DFT results

With r²SCAN+SOC, we obtain for LaFeSi (P4/nmm) (+3% biaxial strain in the (100) plane) a mean density of states in a window of roughly ±0.2 eV centred on E_F of 0.919 states/eV per atom, an E(ε) − E(0) of 12.32 meV atom⁻¹ and a mean in-plane stress σ_∥ (positive = tensile) of 3.054 GPa. Calculations on rhombohedral Ta5Al2C3 (#166) (lattice fixed to that of Ta5Ga2C3) with MS-PBEl yield a mean density of states in a window of roughly ±0.2 eV centred on E_F of 0.215 states/eV per atom.